r2SCAN predicts that a (001)-oriented MgNi₂O₄ surface [I4₁/amd] (top layer half a plane of Mg, then 2 O) has a γ_surf of 0.85 J m⁻². r2SCAN predicts that a (0001)-oriented Zr₂SbP surface [P6₃/mmc] (top layer half a plane of Sb, then Zr) has a γ_surf of 1.71 J m⁻². r2SCAN gives the (001) surface of Cu2CdGeS4 [I-42m] (ending in half a plane of Cu over 2 S) a γ_surf of 0.38 J m⁻². r2SCAN+rVV10 gives a (001)-oriented surface of HgCN₂ (mercury(II) cyanamide) [P2₁/c] (top layer N, then N and C) a γ_surf of 0.24 J m⁻². r2SCAN+rVV10 predicts that a (101)-oriented ZnIn₂SnAs₄ surface [I4̄2m] (top layer half a plane of Zn, then As) has a γ_surf of 0.89 J m⁻². r2SCAN gives a (010)-oriented Sr₂CaTeO₆ surface [P2₁/c] (top layer O, then O and SrO) a γ_surf of 1.34 J m⁻². r2SCAN+U predicts that a (102)-oriented Co₂V₂O₅(SeO₃)₂ surface [P2₁/m] (top layer O, then O, 3 O, O₄Se, Co₂V₂O₂ and Se) has a γ_surf of 0.43 J m⁻². r2SCAN gives the (100) surface of NiPtSb4 [P2/m] (ending in half a plane of Ni over Sb) a γ_surf of 0.87 J m⁻². r2SCAN predicts that a (001)-oriented YCuOTe surface [P4/nmm] (top layer half a plane of Cu, then Te) has a γ_surf of 0.74 J m⁻². r2SCAN+U predicts that a (110)-oriented rutile cobalt(II) fluoride surface (top layer F, then Co₂F₂) has a γ_surf of 0.69 J m⁻². r2SCAN+rVV10 predicts that a (110)-oriented Cs₂YbCl₄ surface [I4/mmm] (top layer half a plane of Cl, then Cs₂YbCl₂) has a γ_surf of 0.43 J m⁻². r2SCAN gives a (001)-oriented BaCu₆As₂ surface [P4/mmm] (top layer half a plane of Ba, then As) a γ_surf of 0.64 J m⁻². r2SCAN gives a (001)-oriented scheelite-type barium molybdate surface (top layer 2 O, then BaMo) a γ_surf of 0.44 J m⁻². r2SCAN predicts that a (110)-oriented ZrTi₃N₄ surface [Pm3̄m] (top layer half a plane of Ti₂N₂, then ZrTiN₂) has a γ_surf of 2.09 J m⁻². r2SCAN gives the (10-11) surface of Ba2MgB6O12 [R-3] (ending in O over O and 2 B) a γ_surf of 0.64 J m⁻². r2SCAN gives the (100) surface of CoAs2 [Pnnm] (ending in As over Co) a γ_surf of 1.79 J m⁻². r2SCAN+rVV10 gives the (20-1) surface of C4H5LiO2 [C2/c] (ending in H (out of H3CO) over HC, H, C, H2CO (out of H3CO) and LiC) a γ_surf of 0.18 J m⁻². r2SCAN+rVV10 gives a (001)-oriented Ba₃GeO surface [I4/mcm] (top layer half a plane of Ba₂O, then BaGe) a γ_surf of 0.77 J m⁻². r2SCAN predicts that the (71-1) surface of Ga4TiO8 [C2/m] (ending in Ga4TiO8 over Ga4TiO8) has a γ_surf of 1.43 J m⁻². r2SCAN predicts that a (100)-oriented AgV₃O₈ surface [P2₁/m] (top layer O, then O and VO) has a γ_surf of 0.39 J m⁻². r2SCAN gives the (110) surface of C15 LaRh2 [Fd-3m] (ending in half a plane of Rh over LaRh) a γ_surf of 1.65 J m⁻². r2SCAN+rVV10 predicts that a (001)-oriented C₃H₁₂NNaO₈P₂ surface [P1̄] (top layer H, then O (out of HO), H (out of HO), HO and 2 H) has a γ_surf of 0.26 J m⁻². r2SCAN gives the (010) surface of BaNi2S4 [P21/m] (ending in half a plane of NiS2 over BaNiS2) a γ_surf of 0.82 J m⁻². r2SCAN predicts that a (0001)-oriented NiPt₃ surface [P6₃/mmc] (top layer NiPt₃, then NiPt₃) has a γ_surf of 1.58 J m⁻². r2SCAN gives a (202̄1)-oriented Ce₂CoSi₃ surface [P6/mmm] (top layer CoSi₃, then 4 Ce) a γ_surf of 1.15 J m⁻². r2SCAN predicts that a (100)-oriented surface of CaC₂O₄ (calcium oxalate) [Pmna] (top layer 2 O, then C) has a γ_surf of 0.28 J m⁻². r2SCAN predicts that the (100) surface of NdMnGeH [P4/nmm] (ending in NdMnGeH over NdMnGeH) has a γ_surf of 1.53 J m⁻². r2SCAN gives a (011)-oriented Au₂InSn surface [Pmmn] (top layer In, then 2 Au) a γ_surf of 0.80 J m⁻². r2SCAN predicts that a (101)-oriented La₂HfO₅ surface [Pnma] (top layer half a plane of O, then Hf) has a γ_surf of 0.96 J m⁻². r2SCAN gives a (100)-oriented ZrCr₅P₃ surface [P2₁/m] (top layer Cr, then P) a γ_surf of 1.86 J m⁻². r2SCAN gives the (100) surface of TmVO4 [I41/amd] (ending in O over TmVO2) a γ_surf of 0.68 J m⁻². r2SCAN+U gives a (101̄4)-oriented surface of BaMn(CO₃)₂ (barium manganese carbonate) [R3̄] (top layer O, then O and O) a γ_surf of 0.39 J m⁻².